DFT results

r2SCAN+rVV10 run on carbon-doped oxide (SiCOH) with two CH3 for every three Si (amorphous Si₂₇C₁₈O₄₅H₅₄ model), reaction Si-CH3 + CH3OH → Si-OCH3 + CH4 of one molecule with one Si-CH3 bond, transition state for one representative 1.83 Å Si–C bond, attacked Si coordinated by 3 O and 1 C, leaving C by 3 H and 1 Si at 108°, 111° and 113° to that bond (remark: the glass is a bond-switching model) finished: imaginary wavenumber with the rest of the glass held still = 1079 cm-1, distance from the attacked Si to the leaving C = 2.12 Å, distance from the attacked Si to the molecule's O = 1.81 Å, distance from the molecule's O to the transferred H = 1.26 Å, distance from the leaving C to the transferred H = 1.33 Å
r2SCAN+rVV10 run on Si₄₀O₄₀N₁₈C₁₀H₁₄ model of amorphous SiOCN with 11 at.% hydrogen, reaction Si-N + H2 → Si-H + H-N of one molecule with one Si-N bond, at one 1.75 Å bond picked for a low product, with the attacked Si bonded to 2 O and 2 N, and the leaving N to 3 Si at angles of 125° and 126° to the bond, at the transition state (remark: the glass is a bond-switching model) finished: imaginary wavenumber with the rest of the glass held still = 1107 cm-1, distance from the attacked Si to the leaving N = 1.93 Å, distance from the attacked Si to the molecule's attacking H = 1.73 Å, distance from the molecule's attacking H to the transferred H = 1.18 Å, distance from the leaving N to the transferred H = 1.21 Å
r2SCAN+rVV10 run on amorphous SiN:H containing 20 at.% hydrogen (modeled as Si₄₄N₆₂H₂₆), reaction Si-H + NH3 → Si-NH2 + H2 of one molecule with one Si-H bond, at one 1.49 Å bond picked for a low product, with the attacked Si bonded to 1 H and 3 N, and the leaving H to 1 Si, at the transition state (remark: the glass is a bond-switching model) finished: imaginary wavenumber with the rest of the glass held still = 1249 cm-1, distance from the attacked Si to the leaving H = 1.80 Å, distance from the attacked Si to the molecule's N = 1.90 Å, distance from the molecule's N to the transferred H = 1.32 Å, distance from the leaving H to the transferred H = 0.98 Å
r2SCAN+rVV10 run on a-As₂Se₃, reaction As-Se + H2O → As-OH + H-Se of one molecule with one As-Se bond, at the saddle point, for one site chosen for a low-lying TS (bond length 2.52 Å, attacked As neighbors: 3 Se, leaving Se neighbors: 2 As, As–Se–As angle: 87°) (remark: a learned potential made the glass) finished: imaginary wavenumber with the rest of the glass held still = 648 cm-1, distance from the attacked As to the leaving Se = 3.20 Å, distance from the attacked As to the molecule's O = 1.92 Å, distance from the molecule's O to the transferred H = 1.35 Å, distance from the leaving Se to the transferred H = 1.66 Å
r2SCAN+rVV10 run on hydrogenated amorphous silicon carbonitride (a-SiCN:H, 21 at.% H, Si₄₆N₃₂C₂₆H₂₈ cell), reaction Si-H + HF → Si-F + H2 of one molecule with one Si-H bond, at one 1.47 Å bond picked for a low transition state, with the attacked Si bonded to 1 H, 2 N and 1 C, and the leaving H to 1 Si, at the transition state (remark: the glass is a bond-switching model; other bonds change too; the highest of 3 saddles; the H passes by way of another atom; a higher saddle may lie on the way) finished: imaginary wavenumber with the rest of the glass held still = 429 cm-1, distance from the attacked Si to the leaving H = 1.65 Å, distance from the attacked Si to the molecule's F = 3.31 Å, distance from the molecule's F to the transferred H = 1.40 Å, distance from the leaving H to the transferred H = 0.87 Å
r2SCAN+rVV10 run on hydrogenated amorphous silicon carbonitride (a-SiCN:H, 39 at.% H, Si₃₆N₂₂C₂₈H₅₄ cell), reaction Si-H + H2S → Si-SH + H2 of one molecule with one Si-H bond, at one 1.5 Å bond picked as typical, with the attacked Si bonded to 1 H, 1 N and 2 C, and the leaving H to 1 Si, at the transition state (remark: the glass is a bond-switching model) finished: imaginary wavenumber with the rest of the glass held still = 737 cm-1, distance from the attacked Si to the leaving H = 1.71 Å, distance from the attacked Si to the molecule's S = 2.89 Å, distance from the molecule's S to the transferred H = 1.61 Å, distance from the leaving H to the transferred H = 1.00 Å
r2SCAN+rVV10 run on amorphous SiO2 of ordinary density, built by bond switching, reaction Si-O + H2O → Si-OH + H-O of one molecule with one Si-O bond, at one 1.6 Å bond picked as typical, with the attacked Si bonded to 4 O, and the leaving O to 2 Si at an angle of 156° to the bond, at the transition state (remark: the glass is a bond-switching model) finished: imaginary wavenumber with the rest of the glass held still = 468 cm-1, distance from the attacked Si to the leaving O = 1.90 Å, distance from the attacked Si to the molecule's O = 1.81 Å, distance from the molecule's O to the transferred H = 1.43 Å, distance from the leaving O to the transferred H = 1.07 Å
r2SCAN+rVV10 run on BPSG oxide with atomic ratios B/Si = 3/14 and P/Si = 2/14 (simulation cell Si₂₈B₆P₄O₇₅), reaction Si-O + H2 → Si-H + H-O of one molecule with one Si-O bond, transition state for attack on a representative 1.62 Å Si–O bond, attacked Si coordinated by 4 O, leaving O by 2 Si at 143° to that bond (remark: the glass is a bond-switching model; a higher saddle may lie on the way) finished: imaginary wavenumber with the rest of the glass held still = 718 cm-1, distance from the attacked Si to the leaving O = 1.84 Å, distance from the attacked Si to the molecule's attacking H = 1.63 Å, distance from the molecule's attacking H to the transferred H = 1.24 Å, distance from the leaving O to the transferred H = 1.07 Å